Computed values

| formula | system | functional | remark | log10 of the gas-surface reaction rate per open site in s⁻¹ at 1 Torr and 25 °C, gas phase as the initial state | log10 of the gas-surface reaction rate per open site in s⁻¹ at 1 Torr and 250 °C, gas phase as the initial state | log10 of the gas-surface reaction rate per open site in s⁻¹ at 1 Torr and 600 °C, gas phase as the initial state | log10 of the surface reaction rate constant in s⁻¹ at 25 °C, from the adsorbed state | log10 of the surface reaction rate constant in s⁻¹ at 250 °C, from the adsorbed state | log10 of the surface reaction rate constant in s⁻¹ at 600 °C, from the adsorbed state |
|---|---|---|---|---|---|---|---|---|---|
| one-OH-one-H-per-dimer Si(100)-(2×1) with all OH on the same side of the row | etch step (*Si)2(*SiH)Si(OH) + HF(g) → (*Si)2(*SiH)SiF + H2O(g) (HF replacing OH), 1.18 nm² supercell | transition-state theory on ωB97M-V//r²SCAN+rVV10 with a CCSD(T) cluster correction | r2SCAN+rVV10 missed its lab check on barriers | -4.9 | -2.0 | -0.4 | -4.9 | 2.4 | 6.2 |